Calculated properties

Within DFT (PBEsol), a neutral Mg-on-Al antisite (12-fold site) in SrMg7Al5 (space group Cm) (26-atom cell, from the pure elements) is found to have a defect formation energy of 0.02 eV.